Simulation summary

Task: estimate the PBEsol result for polar orthorhombic (Pca21) HfO2 with Ba on 3.12% of the cation sites and compensating vacancies on 1.56% of the O sites ((001) film at +2% biaxial strain, one quasi-random Hf31BaO63 cell, uniform polarization reversal through the tetragonal structure) (remark: the same calculation in r2SCAN+rVV10 missed its lab check; the tetragonal structure is no minimum here, so the path may pass by others; real films switch at far lower fields).
Answer: intrinsic coercive field for forward switching, from the steepest slope of the energy path 15.1 MV/cm and backward-switching intrinsic E_c, from the steepest gradient of the energy–polarization path 25.3 MV/cm

Q: What does transition-state theory on HSE06-D3(BJ)//r2SCAN+rVV10 give for the reaction Ru(tmm)(CO)3 → Ru(tmm)(CO)2* + CO (Ru(tmm)(CO)3 = tricarbonyl(trimethylenemethane)ruthenium) at a full inhibitor layer of acetic acid (bound by AcOH + OH* → C2H3O2* + H2O; 4.1 per nm²) on OH-terminated a-MoO3 (4.1 OH/nm²) as a model for molybdenum native oxide (1.46 nm² cell, gas at 10 Pa) (remark: not checked against measurements; a structure isn't fully relaxed; from a constrained structure, not a true saddle; one patch of a glass that a learned potential made; the reference layer relaxed to a lower form; with estimated vibrations)?
A: The Arrhenius E_a of the reaction from the adsorbed state at 250 °C is 1.67 eV, the decadic logarithm of the rate coefficient in s⁻¹ for reaction out of the adsorbed state at 250 °C is -2.6 and the log10(k_rev/s⁻¹) at 250 °C is 8.2.

Q: What does DD-PBE0 give for Cl on O's site in amorphous In-Ga oxide (In:Ga = 2:1) (at an O site originally bonded to Ga at 1.85 Å, In at 2.17 Å, In at 2.18 Å, Ga at 2.23 Å, Fermi level at the conduction band minimum, against ½Cl2 and ½O2) (remark: a learned potential made the glass; not checked against measurements; one site in one model)?
A: The E^f (q = +1) is 2.26 eV and the E^f (q = -1) is 3.36 eV.

Q: What does LDA on r2SCAN+rVV10 geometries give for a free-standing (001) film of 6 cation layers cut from polar orthorhombic (Pca21) HfO2 (polar axis c, with 1 HCl taken up on each face per 26 Å² cell, faces named by its polarization as cut) (remark: not checked against measurements; the film left that phase as it relaxed, and what it became depends on the search)?
A: The slab energy in excess of the bulk crystal and free HCl at 0 K, divided by the total area of both surfaces is 0.328 J/m2 and the energy with respect to the bulk monoclinic (P21/c) phase and isolated HCl at 0 K is 138.0 meV per cation.